Computed values

With r2SCAN meta-GGA, we obtain for Ca2Zn3Ga2 [C2/m] a mean Bader charge (Ca) of 1.33 e, a mean Bader charge (Zn) of -0.39 e and a mean Bader charge (Ga) of -0.74 e.